| formula | case | functional | remark | potential step ΔV (upper minus lower vacuum) [mV] |
|---|---|---|---|---|
| antiparallel bilayer of GaSe-type AlSe on SnS2 midway between AbC AccA and AbC BaaB stacking | sites lettered from the bottom, anions in capitals, strained to a common lattice | HSE06-D3(BJ) on r2SCAN+rVV10 geometries | not checked against measurements | 38.8 |
| bilayer of GaSe-type Ga2SSe (Se-Ga-Ga-S from the bottom) on HfS2 midway between AbC AccA and AbC BaaB stacking | sites lettered from the bottom, anions in capitals, strained to a common lattice | HSE06-D3(BJ) on r2SCAN+rVV10 geometries | not checked against measurements | -205.9 |